First-principles data

crystal	space group	functional	result
CuIn5Se8	P-42m	the study of doping limits (r2SCAN+rVV10, against HSE06's band edges)	n-type Fermi-level pinning position below the conduction band edge -0.169 eV; p-type Fermi-level pinning energy above the valence-band maximum 0.58 eV
Ag2GeS3	Cc	the study of doping limits (r2SCAN+rVV10, against HSE06's band edges)	n-type Fermi-level pinning position below the conduction band edge 0.48 eV
MgGa2SnN4	I-42m	the study of doping limits (r2SCAN, against HSE06's band edges)	n-type Fermi-level pinning position below the conduction band edge 0.24 eV; p-type Fermi-level pinning energy above the valence-band maximum 1.48 eV; max(n-type doping limit below CBM, p-type doping limit above VBM) 1.48 eV
Ga3AsS3	Cm	the study of doping limits (r2SCAN+rVV10, against HSE06's band edges)	n-type Fermi-level pinning position below the conduction band edge 0.419 eV; p-type Fermi-level pinning energy above the valence-band maximum 0.30 eV
Al2GeTe	I-42d	the study of doping limits (r2SCAN, against HSE06's band edges)	n-type Fermi-level pinning position below the conduction band edge 0.276 eV; p-type Fermi-level pinning energy above the valence-band maximum 0.21 eV
As2S3	P21/c	the study of doping limits (r2SCAN+rVV10, against HSE06's band edges)	n-type Fermi-level pinning position below the conduction band edge 0.37 eV; p-type Fermi-level pinning energy above the valence-band maximum 0.07 eV
B20 RuSi	-	the study of doping limits (r2SCAN, against HSE06's band edges)	n-type Fermi-level pinning position below the conduction band edge -0.30 eV; p-type Fermi-level pinning energy above the valence-band maximum -1.18 eV; lower of the two doping limits, each measured into the gap from its band edge -1.18 eV
ZnInAsSe	Pmn21	the study of doping limits (r2SCAN, against HSE06's band edges)	n-type Fermi-level pinning position below the conduction band edge -0.26 eV; lower of the two doping limits, each measured into the gap from its band edge -0.26 eV
Ag2HgGeTe2Se2	C2	the study of doping limits (r2SCAN+rVV10, against HSE06's band edges)	n-type Fermi-level pinning position below the conduction band edge 0.05 eV; p-type Fermi-level pinning energy above the valence-band maximum 0.17 eV
NiAs-type BaO	-	the study of doping limits (r2SCAN, against HSE06's band edges)	n-type Fermi-level pinning position below the conduction band edge -0.40 eV; p-type Fermi-level pinning energy above the valence-band maximum 0.14 eV
Hg2CdTe2S	Cmc21	the study of doping limits (r2SCAN+rVV10, against HSE06's band edges)	n-type Fermi-level pinning position below the conduction band edge -0.50 eV; p-type Fermi-level pinning energy above the valence-band maximum -0.07 eV
Ag3NSeO3	R3c	the study of doping limits (r2SCAN, against HSE06's band edges)	n-type Fermi-level pinning position below the conduction band edge 1.34 eV; p-type Fermi-level pinning energy above the valence-band maximum 2.10 eV
Al4SiC4	P63mc	the study of doping limits (r2SCAN, against HSE06's band edges)	n-type Fermi-level pinning position below the conduction band edge 0.80 eV; p-type Fermi-level pinning energy above the valence-band maximum 1.20 eV; lower of the two doping limits, each measured into the gap from its band edge 0.80 eV
Na3GaS3	P21/c	the study of doping limits (r2SCAN, against HSE06's band edges)	n-type Fermi-level pinning position below the conduction band edge 0.88 eV; p-type Fermi-level pinning energy above the valence-band maximum 0.87 eV
Sc3BO6	Cmc21	the study of doping limits (r2SCAN, against HSE06's band edges)	n-type Fermi-level pinning position below the conduction band edge 0.87 eV
CuMgInTe3	Cm	the study of doping limits (r2SCAN, against HSE06's band edges)	n-type Fermi-level pinning position below the conduction band edge 0.42 eV; p-type Fermi-level pinning energy above the valence-band maximum 0.24 eV; max(n-type doping limit below CBM, p-type doping limit above VBM) 0.42 eV
orthorhombic MgGeN2	Pna21	the study of doping limits (r2SCAN, against HSE06's band edges)	n-type Fermi-level pinning position below the conduction band edge 0.73 eV; p-type Fermi-level pinning energy above the valence-band maximum 1.15 eV; lower of the two doping limits, each measured into the gap from its band edge 0.73 eV
BeTe	F-43m	the study of doping limits (r2SCAN, against HSE06's band edges)	n-type Fermi-level pinning position below the conduction band edge 0.62 eV; p-type Fermi-level pinning energy above the valence-band maximum -0.96 eV
Ag2GeSe2S	Cmc21	the study of doping limits (r2SCAN+rVV10, against HSE06's band edges)	n-type Fermi-level pinning position below the conduction band edge 0.181 eV; p-type Fermi-level pinning energy above the valence-band maximum -0.22 eV
BaGe2O5	Cmce	the study of doping limits (r2SCAN, against HSE06's band edges)	n-type Fermi-level pinning position below the conduction band edge 0.02 eV; p-type Fermi-level pinning energy above the valence-band maximum 1.29 eV
HgSO4	Pmn21	the study of doping limits (r2SCAN, against HSE06's band edges)	n-type Fermi-level pinning position below the conduction band edge 0.39 eV; p-type Fermi-level pinning energy above the valence-band maximum 0.71 eV; lower of the two doping limits, each measured into the gap from its band edge 0.39 eV
Ba2ZnS3	Pnma	the study of doping limits (r2SCAN, against HSE06's band edges)	n-type Fermi-level pinning position below the conduction band edge 0.21 eV; p-type Fermi-level pinning energy above the valence-band maximum 0.20 eV; max(n-type doping limit below CBM, p-type doping limit above VBM) 0.21 eV
SrMg3SnN4	Cm	the study of doping limits (r2SCAN, against HSE06's band edges)	n-type Fermi-level pinning position below the conduction band edge 0.11 eV; p-type Fermi-level pinning energy above the valence-band maximum 1.14 eV; max(n-type doping limit below CBM, p-type doping limit above VBM) 1.14 eV
β-CuSCN	P63mc	the study of doping limits (r2SCAN, against HSE06's band edges)	n-type Fermi-level pinning position below the conduction band edge 1.96 eV